Computed values

When I2/t-MoSi<sub>2</sub>(112) (Si-terminated) is calculated with RPBE//rev-vdW-DF2 (remark: the same calculation in rev-vdW-DF2 missed its lab check on binding energies), the harmonic free energy of adsorption at 10 Pa (200 °C) is 0.37 eV, the harmonic free energy of adsorption at 10 Pa (300 °C) is 0.60 eV and the harmonic free energy of adsorption at 10 Pa (400 °C) is 0.82 eV.
We ran optB88-vdW//rev-vdW-DF2 on SiHCl<sub>3</sub> adsorbed at the Ru/Si-terminated (110) face of CsCl-type RuSi (remark: the same calculation in rev-vdW-DF2 missed its lab check on binding energies; some starts fell apart, so it may be short-lived) and found that its harmonic free energy of adsorption at 10 Pa (200 °C) is 0.77 eV, its harmonic free energy of adsorption at 10 Pa (300 °C) is 1.01 eV and its harmonic free energy of adsorption at 10 Pa (400 °C) is 1.24 eV.
When the MoO<sub>2</sub>Br<sub>2</sub> adsorbate on Mo(111) is calculated with optB88-vdW//rev-vdW-DF2 (remark: the same calculation in rev-vdW-DF2 missed its lab check on binding energies), the harmonic free energy of adsorption at 10 Pa (200 °C) is -4.89 eV, the harmonic free energy of adsorption at 10 Pa (300 °C) is -4.60 eV and the harmonic free energy of adsorption at 10 Pa (400 °C) is -4.31 eV.
We ran r2SCAN+rVV10//rev-vdW-DF2 on 1,3-CHD(ads) on Ir(111) (chd: 1,3-cyclohexadiene) (remark: the same calculation in rev-vdW-DF2 missed its lab check on binding energies) and found that its harmonic free energy of adsorption at 10 Pa (200 °C) is -1.54 eV, its harmonic free energy of adsorption at 10 Pa (300 °C) is -1.25 eV and its harmonic free energy of adsorption at 10 Pa (400 °C) is -0.95 eV.
We ran rev-vdW-DF2 on EtCpH adsorbed on Ru(0001) (EtCpH: 1-ethylcyclopentadiene) (remark: this method missed its lab check on binding energies) and found that its harmonic free energy of adsorption at 10 Pa (200 °C) is -1.08 eV, its harmonic free energy of adsorption at 10 Pa (300 °C) is -0.78 eV and its harmonic free energy of adsorption at 10 Pa (400 °C) is -0.49 eV.
We ran optB88-vdW//rev-vdW-DF2 on atomic F adsorbed on Mo/N-terminated β-Mo2N(001) (remark: the same calculation in rev-vdW-DF2 missed its lab check on binding energies) and found that its harmonic free energy of adsorption at 10 Pa (200 °C) is -4.32 eV, its harmonic free energy of adsorption at 10 Pa (300 °C) is -4.11 eV and its harmonic free energy of adsorption at 10 Pa (400 °C) is -3.91 eV.
When Ti(N(CH3)2)2Cl2 adsorbed on N/Ti-terminated TiN(100) is calculated with r2SCAN+rVV10//rev-vdW-DF2 (remark: the same calculation in rev-vdW-DF2 missed its lab check on binding energies), the harmonic free energy of adsorption at 10 Pa (200 °C) is -2.10 eV, the harmonic free energy of adsorption at 10 Pa (300 °C) is -1.73 eV and the harmonic free energy of adsorption at 10 Pa (400 °C) is -1.36 eV.
When H<sub>2</sub>O adsorbed on the Si-terminated Mo<sub>3</sub>Si(110) surface is calculated with r2SCAN+rVV10//rev-vdW-DF2 (remark: the same calculation in rev-vdW-DF2 missed its lab check on binding energies), the harmonic free energy of adsorption at 10 Pa (200 °C) is 0.43 eV, the harmonic free energy of adsorption at 10 Pa (300 °C) is 0.65 eV and the harmonic free energy of adsorption at 10 Pa (400 °C) is 0.87 eV.
When AlH(CH<sub>3</sub>)<sub>2</sub>/γ-TiAl(110) (Al-terminated) is calculated with r2SCAN+rVV10//rev-vdW-DF2 (remark: the same calculation in rev-vdW-DF2 missed its lab check on binding energies; the slab's lower magnetic state isn't used), the harmonic free energy of adsorption at 10 Pa (200 °C) is -0.46 eV, the harmonic free energy of adsorption at 10 Pa (300 °C) is -0.18 eV and the harmonic free energy of adsorption at 10 Pa (400 °C) is 0.09 eV.
When N<sub>2</sub>/IrAl(110) with mixed Al/Ir termination is calculated with rev-vdW-DF2 (remark: this method missed its lab check on binding energies), the harmonic free energy of adsorption at 10 Pa (200 °C) is 0.52 eV, the harmonic free energy of adsorption at 10 Pa (300 °C) is 0.75 eV and the harmonic free energy of adsorption at 10 Pa (400 °C) is 0.97 eV.
When CH<sub>3</sub>C(CH<sub>2</sub>)CH<sub>3</sub> adsorbed on θ-CuAl<sub>2</sub>(001) with Al termination is calculated with r2SCAN+rVV10//rev-vdW-DF2 (remark: the same calculation in rev-vdW-DF2 missed its lab check on binding energies), the harmonic free energy of adsorption at 10 Pa (200 °C) is 0.15 eV, the harmonic free energy of adsorption at 10 Pa (300 °C) is 0.42 eV and the harmonic free energy of adsorption at 10 Pa (400 °C) is 0.69 eV.
When WI3 adsorbed on Si-terminated tetragonal WSi2(112) is calculated with optB88-vdW//rev-vdW-DF2 (remark: the same calculation in rev-vdW-DF2 missed its lab check on binding energies), the harmonic free energy of adsorption at 10 Pa (200 °C) is -4.36 eV, the harmonic free energy of adsorption at 10 Pa (300 °C) is -4.06 eV and the harmonic free energy of adsorption at 10 Pa (400 °C) is -3.77 eV.
When SiCl3CH3 adsorbed on Si-terminated CoSi2(111) is calculated with rev-vdW-DF2 (remark: this method missed its lab check on binding energies), the harmonic free energy of adsorption at 10 Pa (200 °C) is 0.80 eV, the harmonic free energy of adsorption at 10 Pa (300 °C) is 1.03 eV and the harmonic free energy of adsorption at 10 Pa (400 °C) is 1.27 eV.
When cyclo[CH(SiH<sub>3</sub>)CHCHCHCH] adsorbate on the Si-terminated IrSi(011) facet (axes b < a < c) is calculated with rev-vdW-DF2 (remark: this method missed its lab check on binding energies; some starts fell apart, so it may be short-lived), the harmonic free energy of adsorption at 10 Pa (200 °C) is -0.24 eV, the harmonic free energy of adsorption at 10 Pa (300 °C) is 0.05 eV and the harmonic free energy of adsorption at 10 Pa (400 °C) is 0.35 eV.
When Rh(acac)(cod) adsorbed on Rh(111) (acac: acetylacetonate, cod: 1,5-cyclooctadiene) is calculated with r2SCAN+rVV10//rev-vdW-DF2 (remark: the same calculation in rev-vdW-DF2 missed its lab check on binding energies; the slab's lower magnetic state isn't used), the harmonic free energy of adsorption at 10 Pa (200 °C) is -1.84 eV, the harmonic free energy of adsorption at 10 Pa (300 °C) is -1.51 eV and the harmonic free energy of adsorption at 10 Pa (400 °C) is -1.18 eV.
We ran rev-vdW-DF2 on Ru(acac)3 adsorbed on Al-terminated RuAl(100) (acac: acetylacetonate) (remark: this method missed its lab check on binding energies) and found that its harmonic free energy of adsorption at 10 Pa (200 °C) is -1.77 eV, its harmonic free energy of adsorption at 10 Pa (300 °C) is -1.40 eV and its harmonic free energy of adsorption at 10 Pa (400 °C) is -1.04 eV.